Simulation summary

Na2PdS2 in Cmc21 by HSEsol => theoretical energy gap 2.0 eV
tetragonal Eu₄Sb₂O in No. 139 by r2SCAN meta-GGA => maximum atomic magnetic moment μ_max 6.83 Bohr magnetons, saturation magnetic polarisation Js 1.63 T, absolute spin polarisation at the Fermi level 100 %, E(lowest non-FM order) − E(FM) 5 meV per magnetic atom
trigonal GaHf₄C₃ in No. 156, (0001) surface plane by r2SCAN meta-GGA => surface energy σ 2.1 J/m^2
anti-PbCl2-type cesium sulfide by r2SCAN+rVV10 => formation energy -1.3 eV atom⁻¹; vs lab value: formation enthalpy = -339 kJ/mol (298 K)
tetragonal Be₄Cu₂S₃ in No. 115 by DFT (PBE) => mean atomic volume 14 Å³/atom
orthorhombic NiSc₂C₂ in No. 63 by r2SCAN meta-GGA => net spin moment 0.0 μB per atom
TlPbLaSe6 in I422 by HSE06 hybrid DFT => theoretical energy gap 1.1 eV
orthorhombic V₂RhO₅F in No. 31 by r2SCAN meta-GGA => formation energy -2.2 eV atom⁻¹
orthorhombic InBiBa₂S₅ in No. 36 by HSE06 hybrid DFT => theoretical energy gap 2.3 eV; vs lab value: band gap = 1.55 eV
rhombohedral HeCuF₃ in No. 167 by r2SCAN meta-GGA => maximum atomic magnetic moment μ_max 1.07 Bohr magnetons, saturation magnetic polarisation Js 0.00 T, E(lowest non-FM order) − E(FM) -329 meV per magnetic atom
cubic Ag₃SO₄ in No. 225 by TASK => theoretical smallest vertical gap minus fundamental gap at the TASK level 0.01 eV
Al3RhO6 in R-3, gap: HSE06, wavelength: 589, thickness: 500 by r2SCAN+rVV10 with independent particles and HSE06's gap, at long wavelengths => n(0) (IPA) 1.99, zero-frequency birefringence at the independent-particle level 0.001
rhombohedral Gd₂CO in No. 166 by DFT (PBE) => density 8.82 g/cm³, E_compound − E_competing phases -27 meV/atom, cohesive energy 6.21 eV atom⁻¹, density of states at the Fermi energy 0.10 per eV per atom
monoclinic Al₄ZnCo₂ in No. 12 by r2SCAN meta-GGA => net spin moment 0.0 μB per atom
rhombohedral Bi₂Pt₄K in No. 166 by r2SCAN+rVV10 => formation energy -0.2 eV atom⁻¹
triclinic Mo₃Mn₂O₉F₄ in No. 1 by r2SCAN+U => mean atomic volume 14 Å³/atom
La2TiSeS4 in Pmc21 by HSE06 hybrid DFT => theoretical minimum direct energy gap 0.45 eV
orthorhombic HfLiCsSe₂S in No. 63 by r2SCAN meta-GGA => shear elastic modulus 23 GPa, modulus of elasticity in tension 56 GPa
hexagonal FeScGe in No. 189 by r2SCAN meta-GGA => shear elastic modulus 73 GPa, modulus of elasticity in tension 181 GPa
Na4MoFe2As4 in P-42m by r2SCAN+rVV10 => maximum altermagnetic spin splitting 0.76 eV, avg. altermagnetic splitting ΔE_avg 0.118 eV, energy of the lowest non-altermagnetic order relative to the lowest altermagnetic order -0.9 meV per magnetic atom
Pd6Al2Si in P-62m by r2SCAN meta-GGA => formation energy -0.8 eV atom⁻¹
NaCrSe2 in Fd-3m by r2SCAN meta-GGA => formation energy -1.1 eV atom⁻¹
LiAgSe in P4/nmm by r2SCAN meta-GGA => formation energy -0.8 eV atom⁻¹
triclinic Mn₄NaO₈ in No. 1 by r2SCAN+U => formation energy -1.9 eV atom⁻¹